Substitutional tantalum on the titanium site in L12 TiPd3 (on 1 of 8 sublattice sites) was studied in HSE (remark: doubtful: it includes the strain energy of another functional's geometry), where its substitution energy equals 1.22 eV. Within optB88-vdW, Bi substituting for S (site 2 of 3) in MoVS3Se in Pmm2 (1 in 12) (remark: doubtful: it includes the strain energy of another functional's geometry) is found to have a substitution energy of 2.26 eV. Within r2SCAN+rVV10, substitutional copper on the gallium site in GaS in R-3m (on 1 of 14 sublattice sites) is found to have a substitution energy of 1.66 eV. Within GAM, substitutional arsenic on the antimony site in BaMg2Sb2 in C2/c (on 1 of 16 sublattice sites) (remark: doubtful: it includes the strain energy of another functional's geometry) is found to have a substitution energy of -0.27 eV. Within r²SCAN, K substituting for Ba (14-fold site) in Ba4SrInAl5 in P-6m2 (1 in 12) (remark: doubtful) is found to have a substitution energy of 1.05 eV. Within DFT-LDA, substitutional rhodium on the germanium site in stannite Cu2ZnGeTe4 (on 1 of 5 sublattice sites) (remark: doubtful: it includes the strain energy of another functional's geometry) is found to have a substitution energy of 0.83 eV. Within r²SCAN, substitutional scandium on the tantalum site in C15 TaV2 (on 1 of 8 sublattice sites) is found to have a substitution energy of 1.72 eV. Cd substituting for Ta in alpha-Ta2C in P-3m1 (1 in 18) was studied in MACE-MPA-0 (machine-learned potential), where its substitution energy equals 3.24 eV. Within AM05, N substituting for O in ScOF in Pnma (1 in 16) (remark: doubtful: it includes the strain energy of another functional's geometry) is found to have a substitution energy of 5.82 eV. Substitutional antimony on the tellurium site in CuCo2Te4 in I4_1/amd (on 1 of 16 sublattice sites) was studied in GGA-PBEsol, where its substitution energy equals 0.32 eV. Within PET-OMat-S (machine-learned potential), substitutional rhodium on the zinc site in spinel ZnGa2O4 (on 1 of 4 sublattice sites) is found to have a substitution energy of 4.46 eV. Within MACE-MPA-0 (machine-learned potential), substitutional bismuth on the germanium site in L12 Fe3Ge (on 1 of 8 sublattice sites) is found to have a substitution energy of 2.35 eV. Substitutional sulfur on the oxygen site in rutile VO2 in P4_2/mnm (on 1 of 16 sublattice sites) was studied in r2SCAN+D3(BJ), where its substitution energy equals 3.58 eV. Within GGA-PBEsol, substitutional selenium on the boron site in Nb3B2 in P4/mbm (on 1 of 12 sublattice sites) is found to have a substitution energy of 1.41 eV. Si substituting for Ru in B20 RuGe in P213 (1 in 16) was studied in BLYP (remark: doubtful: it includes the strain energy of another functional's geometry), where its substitution energy equals 1.72 eV. Substitutional fluorine on the chlorine site in YbH2O2Cl in P2_1/m (on 1 of 4 sublattice sites) was studied in HSE (remark: doubtful: it includes the strain energy of another functional's geometry), where its substitution energy equals -1.79 eV. Within r²SCAN, substitutional barium on the calcium site in CaNi2P2O8 in R-3 (on 1 of 4 sublattice sites) is found to have a substitution energy of -0.85 eV. Substitutional zinc on the iridium site in IrO2 in P4_2/mnm (on 1 of 8 sublattice sites) was studied in r²SCAN, where its substitution energy equals -0.74 eV. Substitutional bismuth on the germanium site in Ag2GeS3 in Cmc2_1 (on 1 of 6 sublattice sites) was studied in HSE (remark: doubtful: it includes the strain energy of another functional's geometry), where its substitution energy equals 1.78 eV. Within MACE-MPA-0 (machine-learned potential), substitutional titanium on the hafnium site in ScHfPt4Al2 in P-6m2 (on 1 of 4 sublattice sites) is found to have a substitution energy of 0.54 eV. Substitutional aluminum on the lead site (3-fold site) in tetragonal Pb3O4 (on 1 of 12 sublattice sites) was studied in GGA-PBEsol, where its substitution energy equals -3.05 eV. Substitutional bismuth on the magnesium site in MgMoN2 in P6_3/mmc (on 1 of 8 sublattice sites) was studied in rVV10 (remark: doubtful: it includes the strain energy of another functional's geometry), where its substitution energy equals 8.04 eV. Within r²SCAN, Lu substituting for Ti in MoSi2-type Ti2Pd in I4/mmm (1 in 18) is found to have a substitution energy of 0.55 eV. Substitutional scandium on the yttrium site (next to 3 Bi, 2 Ga and 10 Y) in Y10Ga3Bi3 in P-62m (on 1 of 20 sublattice sites) was studied in r²SCAN, where its substitution energy equals 0.32 eV. Substitutional sodium on the cobalt site in B2 CoGa in Pm-3m (on 1 of 16 sublattice sites) was studied in optPBE-vdW (remark: doubtful: it includes the strain energy of another functional's geometry), where its substitution energy equals 1.85 eV. Within MACE-MPA-0 (machine-learned potential), Ti substituting for Zr in Zr2MoB6 in P6/mmm (1 in 12) is found to have a substitution energy of -0.05 eV. Substitutional palladium on the niobium site in Nb3Rh in Pm-3n (on 1 of 24 sublattice sites) was studied in HSE, where its substitution energy equals 0.29 eV. Cl substituting for Se (next to 1 Pt and 2 Sn) in Sn2PtSe6 in C2/m (1 in 18) was studied in rev-vdW-DF2 (remark: doubtful: it includes the strain energy of another functional's geometry), where its substitution energy equals -0.53 eV. Within r2SCAN+SOC, substitutional cadmium on the scandium site (site 3 of 4) in YSc4InN6 in P3m1 (on 1 of 12 sublattice sites) is found to have a substitution energy of 6.34 eV. Substitutional platinum on the iridium site (4-fold site) in Mg2Ir5CuB2 in P4/mbm (on 1 of 20 sublattice sites) was studied in SevenNet-0 (machine-learned potential), where its substitution energy equals -0.10 eV. Within MS0, substitutional selenium on the germanium site in β-Ge3N4 (on 1 of 18 sublattice sites) (remark: doubtful: it includes the strain energy of another functional's geometry) is found to have a substitution energy of 5.50 eV. Substitutional lanthanum on the yttrium site in y-Y2Si2O7 (on 1 of 8 sublattice sites) was studied in r²SCAN (remark: doubtful: the cell isn't fully relaxed), where its substitution energy equals 0.43 eV.